rev-vdW-DF2 predicts that Ge4S2SeTe (Pm, No. 6) (+2% biaxial strain in the (001) plane, other dimensions held) has a nearest-neighbor distance averaged over all atoms of 2.514 Å, a minimum first-shell distance around Ge of 2.412 Å and a distance from Ge to its farthest first-shell neighbor of 2.624 Å.

PBE gives Al2NP (P3m1, No. 156) (-2.25% biaxial strain in the (10-10) plane, other dimensions held) a nearest-neighbor distance averaged over all atoms of 2.008 Å, a minimum first-shell distance around Al of 1.885 Å and a distance from Al to its farthest first-shell neighbor of 2.062 Å.

PBEsol gives Ni3Sn4 (C2/m) (+1% biaxial strain in the (001) plane, other dimensions held) a nearest-neighbor distance averaged over all atoms of 2.586 Å, a minimum first-shell distance around Ni of 2.538 Å and a distance from Ni to its farthest first-shell neighbor of 2.751 Å.

r2SCAN+rVV10 gives Se4SnW (P3m1, No. 156) (on the lattice of WSnS4) a nearest-neighbor distance averaged over all atoms of 2.577 Å and an average Se-site bond length (3 nearest neighbors) of 2.578 Å.

LDA gives Al9Nb2TaTi4 (Pmmm, No. 47) (+3% biaxial strain in the (010) plane, other dimensions held) a nearest-neighbor distance averaged over all atoms of 2.771 Å, a minimum first-shell distance around Ti of 2.778 Å and a distance from Ti to its farthest first-shell neighbor of 2.890 Å.

PBE gives CaO4SrV (I4mm, No. 107) (+6.75% shear strain between [001] and [110]) a nearest-neighbor distance averaged over all atoms of 2.063 Å, a minimum first-shell distance around O of 1.886 Å and a distance from O to its farthest first-shell neighbor of 2.071 Å.

PBE+D3(BJ) predicts that 1T-SnSe2 (P-3m1) (+3% uniaxial strain along [1-100], other dimensions held) has a nearest-neighbor distance averaged over all atoms of 2.738 Å, a minimum first-shell distance around Sn of 2.738 Å and a distance from Sn to its farthest first-shell neighbor of 2.774 Å.

PBE predicts that HfO5W (Pmm2, No. 25) (on the lattice of TiWO5) has a nearest-neighbor distance averaged over all atoms of 1.872 Å and an average Hf-site bond length (2 nearest neighbors) of 1.926 Å.

r2SCAN predicts that Hf2PtSi4V (Pm, No. 6) (+2% uniaxial strain along [100], other dimensions held) has a nearest-neighbor distance averaged over all atoms of 2.507 Å, a minimum first-shell distance around V of 2.503 Å and a distance from V to its farthest first-shell neighbor of 3.173 Å.

PBEsol gives CdZnGeO4 (Imma) (on the lattice of CdZnSiO4) a nearest-neighbor distance averaged over all atoms of 1.940 Å and an average Ge-site bond length (6 nearest neighbors) of 1.931 Å.

PBEsol predicts that Pd2CoNi (P3m1) (on the lattice of Fe2CoNi) has a nearest-neighbor distance averaged over all atoms of 2.309 Å and an average Pd-site bond length (12 nearest neighbors) of 2.461 Å.

PBEsol predicts that CSiTaW (C2/m, No. 12) (+2.4% biaxial strain in the (001) plane, other dimensions held) has a nearest-neighbor distance averaged over all atoms of 2.285 Å, a minimum first-shell distance around Si of 2.500 Å and a distance from Si to its farthest first-shell neighbor of 2.679 Å.

PBE gives GeO8Si2Sn (Cmmm, No. 65) (+1.6% biaxial strain in the (001) plane, other dimensions held) a nearest-neighbor distance averaged over all atoms of 1.867 Å, a minimum first-shell distance around Sn of 2.021 Å and a distance from Sn to its farthest first-shell neighbor of 2.106 Å.

PBEsol gives Co7Rh3 (P3m1, No. 156) (+2% biaxial strain in the (0001) plane, other dimensions held) a nearest-neighbor distance averaged over all atoms of 2.490 Å, a minimum first-shell distance around Rh of 2.559 Å and a distance from Rh to its farthest first-shell neighbor of 2.718 Å.

PBE predicts that MnP-type CrP (-4.5% biaxial strain in the (100) plane, other dimensions held) has a nearest-neighbor distance averaged over all atoms of 2.264 Å, a minimum first-shell distance around Cr of 2.264 Å and a distance from Cr to its farthest first-shell neighbor of 2.319 Å.

PBEsol gives Bi2InGaO6 (P-6m2) (on the lattice of Y2InGaO6) a nearest-neighbor distance averaged over all atoms of 2.033 Å and an average Bi-site bond length (6 nearest neighbors) of 2.312 Å.

PBE gives AsIn5P4 (Imm2, No. 44) (+3% uniaxial strain along [010], other dimensions held) a nearest-neighbor distance averaged over all atoms of 2.611 Å, a minimum first-shell distance around P of 2.602 Å and a distance from P to its farthest first-shell neighbor of 2.624 Å.

PBE gives a freestanding sheet of InSbSeTe2 a nearest-neighbor distance averaged over all atoms of 2.955 Å, a thickness d from the bottommost to the topmost atom of 6.846 Å, an a-axis length of 4.232 Å and an average In-site bond length (6 nearest neighbors) of 2.954 Å.

PBE predicts that GaN2Sc (P3m1, No. 156) (on the lattice of InGaN2) has a nearest-neighbor distance averaged over all atoms of 2.044 Å and an average Sc-site bond length (4 nearest neighbors) of 2.115 Å.

PBEsol predicts that HfTiN2 (P-6m2) (on the lattice of HfZrN2) has a nearest-neighbor distance averaged over all atoms of 2.253 Å and an average Ti-site bond length (6 nearest neighbors) of 2.243 Å.

PBEsol gives Pb3S2Se (P-3m1, No. 164) (-3% biaxial strain in the (0001) plane, other dimensions held) a nearest-neighbor distance averaged over all atoms of 2.918 Å, a minimum first-shell distance around S of 2.898 Å and a distance from S to its farthest first-shell neighbor of 2.900 Å.

PBE gives a sheet of MoTe2 (+3% biaxial strain in its plane) a nearest-neighbor distance averaged over all atoms of 2.762 Å, a thickness d from the bottommost to the topmost atom of 4.064 Å, a minimum first-shell distance around Mo of 2.714 Å and a distance from Mo to its farthest first-shell neighbor of 2.972 Å.

PBEsol predicts that As2Mg2O7 (C2/m, No. 12) (on the lattice of Cd2As2O7) has a nearest-neighbor distance averaged over all atoms of 1.814 Å and an average Mg-site bond length (6 nearest neighbors) of 2.258 Å.

PBE gives AsGa (Pa-3, No. 205) (on the lattice of InAs) a nearest-neighbor distance averaged over all atoms of 2.521 Å and an average Ga-site bond length (4 nearest neighbors) of 2.686 Å.

PBE+D3(BJ) predicts that S6SnW2 (P3m1, No. 156) (+6.75% shear strain between [1-100] and [11-20]) has a nearest-neighbor distance averaged over all atoms of 2.433 Å, a minimum first-shell distance around S of 2.409 Å and a distance from S to its farthest first-shell neighbor of 2.574 Å.

PBEsol gives hexagonal La2O3 (+6.75% shear strain between [1-100] and [11-20]) a nearest-neighbor distance averaged over all atoms of 2.399 Å, a minimum first-shell distance around O of 2.347 Å and a distance from O to its farthest first-shell neighbor of 2.792 Å.

PBE+D3(BJ) predicts that Mo4S5Se3 (Pm, No. 6) (-2.4% biaxial strain in the (001) plane, other dimensions held) has a nearest-neighbor distance averaged over all atoms of 2.414 Å, a minimum first-shell distance around S of 2.379 Å and a distance from S to its farthest first-shell neighbor of 2.390 Å.

PBEsol gives Ge3O8Si (C2/m, No. 12) (+1.5% shear strain between [100] and [010]) a nearest-neighbor distance averaged over all atoms of 1.825 Å, a minimum first-shell distance around Ge of 1.849 Å and a distance from Ge to its farthest first-shell neighbor of 1.924 Å.

PBEsol predicts that CuNi2Ru (R3m, No. 160) (on the lattice of CoNi2Cu) has a nearest-neighbor distance averaged over all atoms of 2.422 Å and an average Ru-site bond length (12 nearest neighbors) of 2.496 Å.

r2SCAN gives a freestanding sheet of Se4VW (on the lattice of NbWSe4) a nearest-neighbor distance averaged over all atoms of 2.517 Å, a thickness d from the bottommost to the topmost atom of 3.176 Å and an average V-site bond length (6 nearest neighbors) of 2.512 Å.

PBEsol gives a sheet of WMoTe4 (+4.8% biaxial strain in its plane) a nearest-neighbor distance averaged over all atoms of 2.749 Å, a thickness d from the bottommost to the topmost atom of 4.024 Å, a minimum first-shell distance around W of 2.701 Å and a distance from W to its farthest first-shell neighbor of 2.963 Å.

PBEsol gives Fe3N4 (Fd-3m, No. 227) (on the lattice of Fe3O4) a nearest-neighbor distance averaged over all atoms of 1.943 Å and an average N-site bond length (4 nearest neighbors) of 1.978 Å.